Computed values

We ran DFT-r2SCAN on cubic ThRhAs in F-43m (using the ThRhSb cell parameters) and found that its polycrystalline Poisson's ratio ν (Hill average) is 0.370, its v_L (polycrystal) is 3.521 km/s, its polycrystalline shear wave velocity is 1.600 km/s and its Debye temperature from elastic wave velocities is 183.3 K.
We ran DFT-HSE06 on cubic CoPt7 in Fm-3m (remark: doubtful) and found that its polycrystalline Poisson's ratio ν (Hill average) is 0.327, its v_L (polycrystal) is 4.430 km/s, its polycrystalline shear wave velocity is 2.248 km/s and its Debye temperature from elastic wave velocities is 304.6 K.
When cubic ordered RbMg0.5Hg0.5F3 in Fm-3m is calculated with DFT-r2SCAN, the polycrystalline Poisson's ratio ν (Hill average) is 0.328, the v_L (polycrystal) is 4.422 km/s, the polycrystalline shear wave velocity is 2.240 km/s and the Debye temperature from elastic wave velocities is 298.5 K.
We ran DFT-HSE06 on monoclinic La4NbAs2Te in P2/m (using the La4SbAs2Te cell parameters) and found that its polycrystalline Poisson's ratio ν (Hill average) is 0.310, its v_L (polycrystal) is 3.623 km/s, its polycrystalline shear wave velocity is 1.903 km/s and its Debye temperature from elastic wave velocities is 200.1 K.
We ran DFT-r2SCAN on cubic ordered MgZn0.75Cd0.25LaIn in P-43m and found that its polycrystalline Poisson's ratio ν (Hill average) is 0.344, its v_L (polycrystal) is 3.568 km/s, its polycrystalline shear wave velocity is 1.739 km/s and its Debye temperature from elastic wave velocities is 198.9 K.
We ran DFT-r2SCAN on tetragonal Ti2Ir2Co2CdGa in P-4m2 and found that its polycrystalline Poisson's ratio ν (Hill average) is 0.318, its v_L (polycrystal) is 5.317 km/s, its polycrystalline shear wave velocity is 2.748 km/s and its Debye temperature from elastic wave velocities is 380.6 K.
We ran DFT-PBEsol on c-ZrO2 and found that its polycrystalline Poisson's ratio ν (Hill average) is 0.311, its v_L (polycrystal) is 7.989 km/s, its polycrystalline shear wave velocity is 4.188 km/s and its Debye temperature from elastic wave velocities is 630.0 K. Experiment gives ZrO2 (Fm-3m) a Poisson's ratio of 0.31 (cubic, 298 K). Experiment gives ZrO2 (phase not stated) a longitudinal speed of sound of 7020 m/s (ceramic, sample density 5.70 g/cm3) and a transverse speed of sound of 3660 m/s, or 3.66 km/s (ceramic, sample density 5.70 g/cm3).
When antifluorite Li2Se is calculated with DFT-r2SCAN, the polycrystalline Poisson's ratio ν (Hill average) is 0.184, the v_L (polycrystal) is 5.035 km/s, the polycrystalline shear wave velocity is 3.134 km/s and the Debye temperature from elastic wave velocities is 391.6 K.
When fcc Ar in Fm-3m is calculated with r2SCAN+D3(BJ), the polycrystalline Poisson's ratio ν (Hill average) is 0.249. In the lab, Ar (Fm-3m) shows a Poisson's ratio of 0.27 (solid, 60 K, sonic).
We ran DFT-r2SCAN on rock-salt ScSb and found that its polycrystalline Poisson's ratio ν (Hill average) is 0.257, its v_L (polycrystal) is 4.795 km/s, its polycrystalline shear wave velocity is 2.742 km/s and its Debye temperature from elastic wave velocities is 308.4 K.
We ran DFT-HSE06 on TiCu4Cd in F-43m (on the lattice of ZrCu4Cd) and found that its polycrystalline Poisson's ratio ν (Hill average) is 0.299, its v_L (polycrystal) is 4.433 km/s, its polycrystalline shear wave velocity is 2.373 km/s and its Debye temperature from elastic wave velocities is 322.7 K.
We ran DFT-r2SCAN on cubic W3Sn in Pm-3n and found that its polycrystalline Poisson's ratio ν (Hill average) is 0.301, its v_L (polycrystal) is 5.035 km/s, its polycrystalline shear wave velocity is 2.687 km/s and its Debye temperature from elastic wave velocities is 349.2 K.
When cubic Ta3Pd in Pm-3n is calculated with DFT-HSE06, the polycrystalline Poisson's ratio ν (Hill average) is 0.305, the v_L (polycrystal) is 4.759 km/s, the polycrystalline shear wave velocity is 2.521 km/s and the Debye temperature from elastic wave velocities is 324.9 K.
When LiSbF6 in Fm-3m is calculated with DFT-PBEsol, the polycrystalline Poisson's ratio ν (Hill average) is 0.285, the v_L (polycrystal) is 4.035 km/s, the polycrystalline shear wave velocity is 2.213 km/s and the Debye temperature from elastic wave velocities is 297.1 K.
When cubic K2BiRuO6 in Fm-3m is calculated with DFT-PBEsol (remark: doubtful: two programs disagree under PBEsol), the polycrystalline Poisson's ratio ν (Hill average) is 0.303 and the v_L (polycrystal) is 5.575 km/s.
When La6InSe8 in Fm-3m is calculated with DFT-HSE06, the polycrystalline Poisson's ratio ν (Hill average) is 0.306, the v_L (polycrystal) is 4.079 km/s, the polycrystalline shear wave velocity is 2.157 km/s and the Debye temperature from elastic wave velocities is 231.4 K.
When cubic Ba3GeO5 in P-43m is calculated with DFT-r2SCAN, the polycrystalline Poisson's ratio ν (Hill average) is 0.351, the v_L (polycrystal) is 4.534 km/s, the polycrystalline shear wave velocity is 2.170 km/s and the Debye temperature from elastic wave velocities is 271.3 K.
We ran HSE06+D3 on Kr in Fm-3m and found that its polycrystalline Poisson's ratio ν (Hill average) is 0.271.
We ran HSE12 on cubic NbRh2 in Fd-3m (using the NbCo2 cell parameters) and found that its polycrystalline Poisson's ratio ν (Hill average) is 0.358, its v_L (polycrystal) is 8.217 km/s, its polycrystalline shear wave velocity is 3.863 km/s and its Debye temperature from elastic wave velocities is 561.1 K.
We ran DFT-PBEsol on cubic Ti7AlN2 in Fm-3m and found that its polycrystalline Poisson's ratio ν (Hill average) is 0.295, its v_L (polycrystal) is 7.798 km/s, its polycrystalline shear wave velocity is 4.205 km/s and its Debye temperature from elastic wave velocities is 581.8 K.
When cubic CaY2O4 in Fd-3m is calculated with DFT-r2SCAN, the polycrystalline Poisson's ratio ν (Hill average) is 0.321, the v_L (polycrystal) is 6.647 km/s, the polycrystalline shear wave velocity is 3.415 km/s and the Debye temperature from elastic wave velocities is 453.3 K.
We ran DFT-PBEsol on cubic ScPd3B in Pm-3m (using the LaPd3B cell parameters) and found that its polycrystalline Poisson's ratio ν (Hill average) is 0.440.
When cubic LiNi2 in Fd-3m is calculated with DFT (LDA), the polycrystalline Poisson's ratio ν (Hill average) is 0.267, the v_L (polycrystal) is 6.470 km/s, the polycrystalline shear wave velocity is 3.646 km/s and the Debye temperature from elastic wave velocities is 537.2 K.
When cubic MnNi3S4 in P-43m is calculated with vdW-DF-C09, the polycrystalline Poisson's ratio ν (Hill average) is 0.333, the v_L (polycrystal) is 4.923 km/s, the polycrystalline shear wave velocity is 2.465 km/s and the Debye temperature from elastic wave velocities is 324.9 K.